Calculated properties

We ran DFT (PBEsol) on a Mo₃WTa(010) slab in #8 (film thickness 4.5 Å) and found that its electronic DOS in a window of about ±0.2 eV centered on the Fermi energy is 1.115 states/eV per atom.